Mg6ZrO8 [No. 225], (100) facet, O-terminated, with Mg4O2 beneath, from the bulk band edges
functional: r2SCAN
ionization potential: 5.70 eV

VxLu1−xB2 (x = 0.5) [No. 191], statistically disordered mixed crystal
functional: r2SCAN
mixing energy: 48.1 meV/atom
interaction parameter: 0.577 eV per shared site
density: 8.00 g/cm³
volume above Vegard's law: -0.4 %

BaSr2FeO5 [Immm], (001) surface, ending in Sr over O
functional: r2SCAN
outer atoms move out from slab middle (Sr): -0.18 Å

Co2IrO6 [No. 136], (101) facet, O-terminated, with Co, O and O beneath, from the bulk band edges
functional: r²SCAN+U
ionization potential: 5.78 eV

K3AlP2 [P-1], interstitial H, in the growth that favours it most
functional: r²SCAN+rVV10 with HSE06 band edges
remark: further charges may be stable
formation energy with Fermi level at valence band top (charge +1): 0.00 eV
formation energy with Fermi level at valence band top (charge -1): 1.07 eV

CuAu-ordered copper aluminum disulfide, N_S
functional: r²SCAN with HSE06 band edges
remark: further charges may be stable
unpaired electrons (charge 0): 1
unpaired electrons (charge -1): 0.00

α-germanium nitride, Ge_i
functional: r²SCAN with HSE06 band edges
unpaired electrons (charge +2): 0.00
unpaired electrons (charge +1): 1
unpaired electrons (charge 0): 0.00
unpaired electrons (charge -2): 0.00

arsenic triselenide [No. 12], (100) facet, Se-terminated, with As beneath, from the bulk band edges
functional: HSE06
electron affinity: 4.34 eV

ordered Mg0.5Zn0.5Se [No. 26], (100) facet, ZnSe-terminated, with MgSe beneath and, on the other side, MgSe-terminated, with ZnSe beneath
functional: r²SCAN+rVV10
mean surface energy: 0.54 J/m²
mean tensile surface stress averaged over directions: 0.3 N/m

titanium disulfide [No. 166], N_S
functional: r²SCAN+rVV10 with HSE06 band edges
transition level above valence band (0/-1): 0.00 eV
transition level below conduction band (0/-1): 0.65 eV

monoclinic zirconia [No. 14], N_O, on the 4e position, fractional coordinates 0.43, 0.17, 0.66
functional: r²SCAN with HSE06 band edges
remark: further charges may be stable
unpaired electrons (charge +3): 0.00
unpaired electrons (charge +2): 1
unpaired electrons (charge +1): 0.00
unpaired electrons (charge 0): 1
unpaired electrons (charge -1): 0.00

Cu4Zr7S16 [R3m], Mg on Cu's site, site 3a at 0 0 0.29, in the growth that favours it most
functional: r²SCAN with HSE06 band edges
remark: Its formation energy is below zero at every Fermi level, so either the crystal takes up this defect in bulk, or a competing phase that would limit it isn't listed
formation energy with Fermi level in mid gap: -0.94 eV